DFT results

Ag3Cu3P2S8 [P1, #1], Ni interstitial defect by the study of a defect (r²SCAN, against HSE06's band edges) → E_f(defect) at E_F = (E_V + E_C)/2 for the most favorable chemical potentials 1.55 eV, interstitial formation energy at mid-gap (elemental reference) 0.96 eV